Simulation summary

| Compound | Space group | Case | Functional | Remark | Result | observed |
|---|---|---|---|---|---|---|
| Cs3Bi2Br9 | P-3m1, No. 164 | sulfur on the bromine site (next to 2 Bi), substituted fraction x = 1/18 | r2SCAN | - | unit-cell parameter a 7.994 Å; lattice parameter c 9.826 Å; average distance from the dopant site to its 2 nearest neighbors 2.632 Å; ΔV_atom/V_atom -2.171 % | - |
| SrMgZn | P-6m2, No. 187 | aluminum on the zinc site, substituted fraction x = 1/12 | r2SCAN | - | unit-cell parameter a 4.864 Å; lattice parameter c 4.295 Å; average distance from the dopant site to its 3 nearest neighbors 2.819 Å; ΔV_atom/V_atom 0.081 % | - |
| La3Au2Ag3 | P-62m, No. 189 | - | r2SCAN | - | unit-cell parameter a 7.602 Å; lattice parameter c 4.085 Å | - |
| ordered Ga0.375Al0.625P0.625As0.375 | Cm, No. 8 | - | r2SCAN | - | unit-cell parameter a 25.70 Å; cell parameter along the b axis 3.924 Å; lattice parameter c 6.788 Å | - |
| Hf2Ge | I4/mcm, No. 140 | indium on the germanium site, substituted fraction x = 1/8 | r2SCAN | - | unit-cell parameter a 6.651 Å; lattice parameter c 5.310 Å; average distance from the dopant site to its 10 nearest neighbors 2.857 Å; ΔV_atom/V_atom 2.000 % | - |
| CaCu2O3 | Pmmn, No. 59 | potassium on the calcium site, substituted fraction x = 1/8 | r2SCAN | - | unit-cell parameter a 3.969 Å; cell parameter along the b axis 10.65 Å; lattice parameter c 3.502 Å; average distance from the dopant site to its 6 nearest neighbors 2.680 Å; ΔV_atom/V_atom 1.481 % | - |
| Hf6In5Sb | Cmmm, No. 65 | zinc on the indium site (site 2 of 3), substituted fraction x = 1/15 | r2SCAN | - | unit-cell parameter a 4.378 Å; cell parameter along the b axis 13.34 Å; lattice parameter c 8.741 Å; average distance from the dopant site to its 12 nearest neighbors 3.069 Å; ΔV_atom/V_atom -0.870 % | - |
| Au2Ag | Fddd, No. 70 | cadmium on the silver site, substituted fraction x = 1/8 | r2SCAN | - | unit-cell parameter a 5.872 Å; cell parameter along the b axis 5.873 Å; lattice parameter c 24.41 Å; average distance from the dopant site to its 12 nearest neighbors 2.923 Å; ΔV_atom/V_atom 0.513 % | - |
| Sn2Ge5Si | P3m1 | - | r2SCAN | - | unit-cell parameter a 4.155 Å; lattice parameter c 13.60 Å | - |
| Zr3Au | P4/mmm, No. 123 | lithium on the gold site, substituted fraction x = 1/8 | r2SCAN | - | unit-cell parameter a 3.229 Å; lattice parameter c 8.254 Å; average distance from the dopant site to its 12 nearest neighbors 3.039 Å; ΔV_atom/V_atom -0.201 % | - |
| ordered In1.5Al0.5NAs | Cm, No. 8 | germanium on the indium site (next to 1 N), substituted fraction x = 1/12 | r2SCAN | - | unit-cell parameter a 14.21 Å; cell parameter along the b axis 3.711 Å; lattice parameter c 6.640 Å; mean nearest-neighbor distance d_NN of the dopant site 1.906 Å; ΔV_atom/V_atom -1.042 % | - |
| gamma-TiCu | P4/nmm, No. 129 | - | r2SCAN | - | unit-cell parameter a 3.102 Å; lattice parameter c 5.862 Å | a = 3.11 Å (TiCu type (B11), Ti-rich side) |
| SrAu3Zn2 | P6/mmm, No. 191 | lithium on the zinc site, 25% Li doping | r2SCAN | - | unit-cell parameter a 5.787 Å; lattice parameter c 4.124 Å; average distance from the dopant site to its 6 nearest neighbors 2.651 Å; ΔV_atom/V_atom -0.802 % | - |
| antiperovskite Sc3InN | Pm-3m | Sr substituting for In, 1 in 8 | r2SCAN | - | unit-cell parameter a 4.504 Å; average distance from the dopant site to its 12 nearest neighbors 3.280 Å; ΔV_atom/V_atom 2.690 % | - |
| MgZn5S4Se2 | P3m1, No. 156 | antimony on the selenium site (next to 3 Mg and 1 Zn), substituted fraction x = 1/6 | r2SCAN | - | unit-cell parameter a 3.897 Å; lattice parameter c 19.51 Å; average distance from the dopant site to its 4 nearest neighbors 2.656 Å; ΔV_atom/V_atom 1.430 % | - |
| Cs4H3Br | Pmmm, No. 47 | - | r2SCAN | - | unit-cell parameter a 4.677 Å; cell parameter along the b axis 6.866 Å; lattice parameter c 9.518 Å | - |
| ScTeSe4 | C2/m, No. 12 | - | r²SCAN+D3(BJ) | - | unit-cell parameter a 12.06 Å; cell parameter along the b axis 3.816 Å; lattice parameter c 6.753 Å; mass density 5.252 g/cm3; mean nearest-neighbour (NN) spacing 2.706 Å; cell angle beta (conventional cell) 96.53 degrees | - |
| Zr3NbCu2 | P4/mmm, No. 123 | scandium on the niobium site, substituted fraction x = 1/4 | r2SCAN | - | unit-cell parameter a 3.211 Å; lattice parameter c 10.81 Å; average distance from the dopant site to its 14 nearest neighbors 3.180 Å; ΔV_atom/V_atom 1.131 % | - |
| akimotoite (MgSiO3) | R-3, No. 148 | tantalum on the magnesium site, substituted fraction x = 1/8 | r2SCAN | - | unit-cell parameter a 4.738 Å; lattice parameter c 13.92 Å; average distance from the dopant site to its 6 nearest neighbors 2.176 Å; ΔV_atom/V_atom 2.952 % | - |
| ordered PtS0.5Se1.5 | - | phosphorus on the selenium site (site 2 of 2) in a sheet, substituted fraction x = 1/12 | r2SCAN | - | unit-cell parameter a 6.348 Å; cell parameter along the b axis 7.321 Å; thickness t measured between outermost atomic centres 2.754 Å; average distance from the dopant site to its 3 nearest neighbors 2.331 Å; relative change in area per atom 0.253 % | - |
| Ti4AlC3 | P63/mmc, No. 194 | boron on the carbon site (site 1 of 2), 5.56% B doping | r2SCAN | - | unit-cell parameter a 3.079 Å; lattice parameter c 23.61 Å; average distance from the dopant site to its 6 nearest neighbors 2.187 Å; ΔV_atom/V_atom 0.561 % | - |
| Ga5AlNP5 | Pm, No. 6 | - | r2SCAN | - | unit-cell parameter a 5.261 Å; cell parameter along the b axis 3.752 Å; lattice parameter c 11.32 Å | - |
| La2Ni9Si | Cmmm, No. 65 | yttrium on the lanthanum site, substituted fraction x = 1/6 | PBEsol | - | unit-cell parameter a 5.015 Å; cell parameter along the b axis 8.295 Å; lattice parameter c 7.853 Å; average distance from the dopant site to its 18 nearest neighbors 3.013 Å; ΔV_atom/V_atom -0.827 % | - |
| CuAl2-type FeSn2 | - | titanium on the iron site, substituted fraction x = 1/8 | r2SCAN | not the ground state | unit-cell parameter a 6.683 Å; lattice parameter c 5.306 Å; average distance from the dopant site to its 10 nearest neighbors 2.854 Å; ΔV_atom/V_atom 2.196 % | - |